Calculated properties

Within HSE, BiScSe3 in P-1 (fixed ScBiS3 cell) is found to have a computed minimum direct energy gap of 1.747 eV. Within RS-DDH, C6H14N4O4S2 in P-1 is found to have a computed minimum direct energy gap of 5.375 eV. Within MN12-L, cesium hexafluoroiodate(V) in R-3m is found to have a computed minimum direct energy gap of 4.390 eV. Mo2O2ICl7 in P1 (+1.5% biaxial strain in the (100) plane) was studied in HSE, where its computed minimum direct energy gap equals 1.301 eV.